First-principles data

r2SCAN+rVV10 predicts that the (101̄) surface plane of monoclinic Sn₄Se₃S [Pm, #6] (Sn-terminated, with Sn and Se beneath, from the bulk band edges) has a VBM depth below vacuum of 4.65 eV. r²SCAN gives the (010) surface plane of monoclinic Eu₂W₃O₁₂ (europium(III) tungstate) [C2/c, #15] (terminated by 4 O, with 2 O beneath, from the bulk band edges) an electron affinity (EA) of 7.31 eV. HSE predicts that interstitial Cu in 2H-CuInO2 [P63/mmc] has a (0/+) CTL above the VBM of 1.58 eV and a (0/+) CTL below the CBM of 0.10 eV. r²SCAN predicts that the (001) surface of Ce3CI5 [P-1] (ending in I over I and I) has an average surface stress (fxx + fyy)/2 (positive in tension) of 0.0 N/m. r2SCAN+U predicts that the (011̄2) surface plane of rhombohedral BaMn(CO₃)₂ (barium manganese carbonate) [R3̄, #148] (O-terminated, with C, O, O and BaMn beneath) has a site-projected magnetic moment of the outermost Mn atoms of 4.19 Bohr magnetons. r²SCAN gives the (001) surface plane of h-TiAl₂ (Ti₂Al-terminated, with 3 Al beneath) an E_vac − EF of 4.39 eV. r²SCAN gives the (100) surface plane of orthorhombic NbNiP₂ [Pnma, #62] (P-terminated, with P and NbNi beneath) an E_vac − EF of 4.90 eV. r2SCAN+U gives ilmenite-type nickel titanium oxide a distance to the convex hull of 0.0 meV atom⁻¹ and a theoretical density of 5.07 g/cm^3. Measurements on it find a density of 5 g/cm³ (hexagonal, 298 K). HSE predicts that the (311̄) surface plane of monoclinic Co₂(OH)₃Cl (dicobalt chloride trihydroxide) [C2/m, #12] (Co₂O₄H₄-terminated, with OHCl beneath, from the bulk band edges) has a VBM depth below vacuum of 6.06 eV. r²SCAN gives a neutral Ti vacancy (V_Ti) in monoclinic FeTi₄S₈ [C2/m, #12] (4i site at (0.26, 0, 0.01), Ti-rich conditions) a defect formation energy without geometry optimisation of 5.15 eV and a change in net magnetic moment of 3 Bohr magnetons. r2SCAN+rVV10 gives the (010) surface of wurtz-stannite AgCd2GaSe4 [Pmn21] (ending in Cd2Se2 over GaSe) an offset of occupied surface levels above the VB edge of 0.10 eV and an average surface stress (fxx + fyy)/2 (positive in tension) of 0.3 N/m. r2SCAN+U predicts that the (101̄1) surface plane of rhombohedral Ba₃Mn₂PtO₉ [R3̄m, #166] (terminated by half a plane of BaO, with Ba beneath, from the bulk band edges) has an electron affinity (EA) of 2.27 eV. r2SCAN with HSE06 band edges predicts that the H interstitial (Hᵢ) in alpha-AgI₃O₈ (atomic chemical potentials pinned by the products of host decomposition) has a formation energy (EF = Eg/2) of 1.26 eV. r²SCAN gives the (001) surface of LaIrAs [I41md] (ending in half a plane of La over As and, on the other side, ending in half a plane of La over Ir) a mean E_surf of 1.47 J/m^2 and a tensile surface stress averaged over both faces and all in-plane directions of -0.6 N/m. r2SCAN with HSE06 band edges gives antisite O on the N sublattice (O_N) in trigonal Sr₃P₆O₆N₈ [P3̄, #147] (6g (0.03, 0.33, 0.39)) a (−/+) CTL above the VBM of 3.50 eV and a (−/+) CTL below the CBM of 2.51 eV. r²SCAN gives the (110) surface plane of tetragonal CuAlGeS₄ [I4̄, #82] (terminated by half a plane of GeS₂, with CuAlS₂ beneath) a theoretical surface band gap of 1.77 eV. r2SCAN with HSE06 band edges gives a Ta vacancy (V_Ta) in rhombohedral Li₄TaNb₃O₁₂ [R3, #146] (defect formation energy minimized over growth conditions) a defect formation energy at the valence band maximum (q = 0) of 6.08 eV, a defect formation energy at the valence band maximum (q = -1) of 8.62 eV, a defect formation energy at the valence band maximum (q = -2) of 11.32 eV, a defect formation energy at the valence band maximum (q = -3) of 14.29 eV, a defect formation energy at the valence band maximum (q = -4) of 16.31 eV and a defect formation energy at the valence band maximum (q = -5) of 18.24 eV. r2SCAN with HSE06 band edges gives an O vacancy (V_O) in monoclinic Li₅NbO₅ [C2/m, #12] (4i Wyckoff site with reduced coordinates (0.16, 0, 0.82)) (remark: further charges may be stable) a (+/2+) CTL above the VBM of 3.81 eV and a (+/2+) CTL below the CBM of 0.81 eV. HSE predicts that the vacancy-Si pair (V_Ga–Si_Ga) in 3C-gallium(III) phosphide (remark: Si_Ga–v_Ga can rearrange into a lower defect; another spin is within 0.1 eV) has a M_tot (q = +1) of 3 Bohr magnetons and a M_tot (q = 0) of 2 Bohr magnetons. r2SCAN with HSE06 band edges predicts that a Ti vacancy (V_Ti) in orthorhombic Ti₃SnO₈ [Immm, #71] (Wyck. 2a, frac. coords. 0 0 0) (remark: further charges may be stable; By its imaginary polar vibration the perfect crystal would distort at 0 K, and these numbers are for the undistorted form) has a (4−/+) CTL above the VBM of 1.01 eV and a (4−/+) CTL below the CBM of 2.37 eV. r2SCAN+rVV10 gives rhombohedral Na₂PdCl₆ (sodium hexachloropalladate) [R3̄, #148] an exfoliation energy of 13.5 meV/Å², an energy cost per atom of exfoliating a layer of 57 meV atom⁻¹, an ionization potential (IP) of the isolated layer of 8.21 eV, an electron affinity of an isolated layer of 6.09 eV and a geometric thickness of one layer (without vdW radii) of 2.72 Å. HSE gives O vacancy in Ba2ScO3F [I4mm] (site 4b at 0 0.5 0.14) (remark: further charges may be stable) a (+/2+) CTL above the VBM of 2.87 eV, a (+/2+) CTL below the CBM of 2.17 eV, a (0/+) CTL above the VBM of 3.89 eV and a (0/+) CTL below the CBM of 1.15 eV. HSE gives the (001) surface of Sr2Bi2O7 [Imma] (ending in half a plane of O over half a plane of Sr2Bi2, half a plane of O and O, from the bulk band edges) a VBM depth below vacuum of 7.17 eV. r²SCAN gives the (101̄1) surface plane of CaCu5-type YCu₅ (terminated by half a plane of Cu, with Cu and YCu₂ beneath) an average surface stress (fxx + fyy)/2 (positive in tension) of 0.7 N/m.